Simulation summary

## non-crystalline Ga-Zn oxide of metal composition Ga:Zn = 5:1, Ga atom (bonded to 4 O; 1.86 Å from the defect) at an O vacancy (charge +2; the missing O was bonded to 3 Ga; nearest metals Ga at 1.9 Å, Ga at 2.8 Å, Ga at 2.9 Å, Ga at 3.1 Å and Ga at 3.6 Å)
HSE06 on r²SCAN geometries results
remark: such values missed their lab check; a learned potential made the glass; includes a lasting rearrangement of the glass
⁷¹Ga quadrupole coupling constant (C_Q): 23.1 MHz

## non-crystalline Ga-Zn oxide of metal composition Ga:Zn = 2:1, Ga atom (bonded to 4 O; 3.73 Å from the defect) (the higher in coupling of 2 such) at an O vacancy holding one H (charge -1; as H on metal; the missing O was bonded to 3 Ga; nearest metals Ga at 1.6 Å, Ga at 1.7 Å, Ga at 2.2 Å, Zn at 3.3 Å and Ga at 3.5 Å)
LAK on r²SCAN geometries results
remark: such values missed their lab check; a learned potential made the glass; metals trap two of the electrons
⁷¹Ga quadrupole coupling constant (C_Q): 26.9 MHz